Computed values

compound	case	functional	remark	highest temperature of the ALD window (scanned from 50 to 400 °C) [°C]
thermal ALD of platinum films on the Pt(111) substrate by sequential exposures to [Pt(acac)2] and H<sub>2</sub>O	doses: 10 Pa for 2 s then 100 Pa for 10 s, with 5 s purges, acac: acetylacetonate	a mean-field microkinetic model on optB88-vdW//rev-vdW-DF2 (worse than guessing on published processes)	this model missed its lab check; the model has no sink for the precursor's carbon, so any that stays limits growth; no sign that the precursor is stable	350
(MeCp)Ir(CHD)/O<sub>3</sub> thermal ALD process for Ir on Ir(211)	doses: 10 Pa for 2 s then 100 Pa for 10 s, with 5 s purges, chd: 1,3-cyclohexadiene	a mean-field microkinetic model on rev-vdW-DF2 (worse than guessing on published processes)	this model missed its lab check; every site acts as a step edge in the model; the precursor already loosens a ligand as it lands; the model has no sink for the precursor's carbon, so any that stays limits growth; no sign that the precursor is stable; crowding rests on a rough rule; saturation is unsure, as dense layers rebuild the surface; rests on which adsorbates are assumed to crowd each other; the precursor may go on decomposing, so the real window may end far lower; the film may be impure; by-products leave only because the model's crowding weakens their binding; the window has gaps; near this end, the outcome rests on a by-product's vapour pressure, which is very unsure; near this end, growth that counts as self-limited may still rise with the dose	400